Simulation summary

r²SCAN+rVV10 run on amorphous SiO₂ surface model (OH coverage = 4.1 nm⁻²), loss peak (mostly the antisymmetric C-H stretch of CH2 bonded to two C) in the infrared difference spectrum (after less before, reacting groups only, field normal to the surface, 20 cm-1 line width) of the step O-H* + O-Si(nPr)Cl2* → (O)2Si(nPr)Cl* + HCl (earlier: Si(nPr)Cl3 binds at O-H and loses Cl as HCl), 1.5 nm² per periodic cell (remark: not checked against measurements; one small patch, and a learned potential made the glass; the product may have lower forms) finished: loss of infrared intensity per cell, expressed as that of a single line of equal height = 4.9 km/mol